First-principles data

- clean monoclinic ZrO2(-111) slab, surface Zr atom (bonded to 6 O and H; 0.9 Å below the adsorbate-free surface's top heavy atom) beside intact adsorbed SiH2Cl2, adsorbed at an areal density of 0.75/nm²: HSE06 ΔSCF on r2SCAN+rVV10 geometries (remark: its lab check passed, but had no case like this; its calibration, in a metal, may not carry over; at best metastable, as a reacted form is lower; less sure for a transition metal in a compound) Zr 3d5/2 BE (vs. E_vac of the adsorbate-free surface, one-point calibration to experiment) 186.73 eV